DFT results

SCAN run on L12 Pt₃Ni (space group Pm-3m) (remark: doubtful) finished: density of states within about 0.2 eV of the Fermi level = 1.284 states/eV per atom, mean Fermi velocity = 3.368 10⁵ m/s, spin polarisation near the Fermi level = -49.58 %
PBEsol+SOC run on SnPbGe₃Si₃ (space group Pm), -2% biaxial strain in the (001) plane finished: density of states within about 0.2 eV of the Fermi level = 0.103 states/eV per atom
GGA-PBEsol run on CsLiCdF₆ (space group P312) finished: density of states within about 0.2 eV of the Fermi level = 1.102 states/eV per atom, shear modulus (Hill average) = 7.88 GPa, Young's modulus (Hill average) = 21.26 GPa, elastic constant C11 = 34.78 GPa, elastic constant C12 = 22.37 GPa, elastic constant C13 = 16.21 GPa
HSE run on RuNi₂Si₃ (space group P4/mmm), on the lattice of RuNi2Ga3 finished: density of states within about 0.2 eV of the Fermi level = 0.198 states/eV per atom
r²SCAN run on MgCuLa (space group P-62m) finished: density of states within about 0.2 eV of the Fermi level = 0.723 states/eV per atom
optB86b-vdW run on ZrSnSe₄ (space group C2/m), on the lattice of ZrTiSe4 finished: density of states within about 0.2 eV of the Fermi level = 0.233 states/eV per atom
DFT-LDA run on hexagonal ZrP finished: density of states within about 0.2 eV of the Fermi level = 0.272 states/eV per atom
HSE run on Sn₇C (space group Pm), +3.6% shear strain between [001] and [010] finished: density of states within about 0.2 eV of the Fermi level = 0.133 states/eV per atom, energy relative to the unstrained cell = 3.250 meV/atom, shear stress = 0.989 GPa
HSE run on ZrAuAl (space group P6₃/mmc), +3% uniaxial strain along [11-20] finished: density of states within about 0.2 eV of the Fermi level = 0.605 states/eV per atom, energy relative to the unstrained cell = 9.963 meV/atom, uniaxial stress, positive in tension = 4.813 GPa
SOGGA run on CoRu7 (space group Fm-3m) finished: density of states within about 0.2 eV of the Fermi level = 0.971 states/eV per atom, shear modulus (Hill average) = 220.8 GPa, Young's modulus (Hill average) = 546.0 GPa, elastic constant C11 = 555.1 GPa, elastic constant C12 = 240.4 GPa, elastic constant C44 = 277.1 GPa
GGA-PBEsol run on La₂PdTe (space group R-3m) finished: density of states within about 0.2 eV of the Fermi level = 0.643 states/eV per atom, mean Fermi velocity = 2.750 10⁵ m/s, shear modulus (Hill average) = 21.99 GPa, Young's modulus (Hill average) = 58.82 GPa, elastic constant C11 = 85.93 GPa, elastic constant C12 = 40.23 GPa
rSCAN run on Pt₅AgP (space group P4/mmm) finished: density of states within about 0.2 eV of the Fermi level = 0.689 states/eV per atom
BLYP+SOC run on ZnZrIrNi (space group F-43m) finished: density of states within about 0.2 eV of the Fermi level = 0.655 states/eV per atom
rMS-RPBEl run on MoAl (space group P4/mmm) finished: density of states within about 0.2 eV of the Fermi level = 0.616 states/eV per atom, mean Fermi velocity = 7.158 10⁵ m/s
HSE run on TiTa₄ (space group R-3m), -3.6% biaxial strain in the (0001) plane, other dimensions held finished: density of states within about 0.2 eV of the Fermi level = 1.121 states/eV per atom, energy relative to the unstrained cell = 70.18 meV/atom, mean in-plane stress, positive in tension = -18.51 GPa
HSE run on CoNiGeSi (space group Pmc21) finished: density of states within about 0.2 eV of the Fermi level = 0.151 states/eV per atom
GGA-PBEsol run on Nb2GaC (space group R3m) finished: density of states within about 0.2 eV of the Fermi level = 0.387 states/eV per atom, mean Fermi velocity = 4.826 10⁵ m/s, Drude plasma energy (mean over directions) = 4.603 eV, Drude plasma energy (in the basal plane) = 5.385 eV, Drude plasma energy (along c) = 2.358 eV, resistivity times mean free path, ρλ (mean over directions) = 13.21 10⁻¹⁶ Ω m²
r²SCAN run on TaPd2 (space group Cmcm), +1.6% biaxial strain in the (001) plane finished: density of states within about 0.2 eV of the Fermi level = 0.489 states/eV per atom
vdW-DF-cx run on gamma''-NbNi₃, +1% uniaxial strain along [110] finished: density of states within about 0.2 eV of the Fermi level = 0.427 states/eV per atom, mean Fermi velocity = 3.986 10⁵ m/s, energy relative to the unstrained cell = 1.225 meV/atom, uniaxial stress, positive in tension = 2.943 GPa
SCAN+rVV10 run on MoRh₂Al (space group P4/mmm) finished: density of states within about 0.2 eV of the Fermi level = 0.295 states/eV per atom, mean Fermi velocity = 6.401 10⁵ m/s
r²SCAN run on ZnScSe₂ (space group R-3m), on the lattice of MgScSe2 finished: density of states within about 0.2 eV of the Fermi level = 0.570 states/eV per atom, mean Fermi velocity = 2.987 10⁵ m/s, Drude plasma energy (mean over directions) = 2.786 eV, Drude plasma energy (in the basal plane) = 2.549 eV, Drude plasma energy (along c) = 3.208 eV, resistivity times mean free path, ρλ (mean over directions) = 22.23 10⁻¹⁶ Ω m²
HSE run on Ru₂AgCu₅ (space group P4/mmm) finished: density of states within about 0.2 eV of the Fermi level = 0.328 states/eV per atom
DFT-LDA run on Ti₂WRu (space group Fm-3m) finished: density of states within about 0.2 eV of the Fermi level = 0.874 states/eV per atom, mean Fermi velocity = 5.214 10⁵ m/s
GGA-PBEsol run on TiNb2Si2C5 (space group P3m1), on the lattice of ZrNb2Si2C5 finished: density of states within about 0.2 eV of the Fermi level = 0.388 states/eV per atom